MgHg2ZnS4 [P3m1] | DFT-PBEsol | bulk modulus B_0: 62 GPa
Ca3ZnN [Pm-3m] | DFT-HSE06 | bulk modulus B_0: 49 GPa
Ga2PAs [P4/mmm] | GFN1-xTB (tight binding) | bulk modulus B_0: 74 GPa
FeCo3Ni12 [P4/mmm] | MEAM (force field) | bulk modulus B_0: 193 GPa
Ta4Pt4Si3Ge [Pm] | SevenNet-0 (machine-learned potential) | bulk modulus B_0: 198 GPa
Fe3CoNi [P4mm] | DFT-PBEsol | bulk modulus B_0: 111 GPa
CaGeSeO6 [P312] | MACE-MPA-0 (machine-learned potential) | bulk modulus B_0: 114 GPa
Hf3GaN [Cmcm] | DFT-PBEsol | bulk modulus B_0: 170 GPa
CsRu2P2 [I4/mmm] | SevenNet-0 (machine-learned potential) | bulk modulus B_0: 50 GPa
Mo4WAl [C2/m] | SevenNet-0 (machine-learned potential) | bulk modulus B_0: 220 GPa
IrCo4 [I4/m] | PET-OMat-S (machine-learned potential) | bulk modulus B_0: 135 GPa
LiNbO3-type ZnSnO3 [R3c] | DFT-PBEsol | bulk modulus B_0: 183 GPa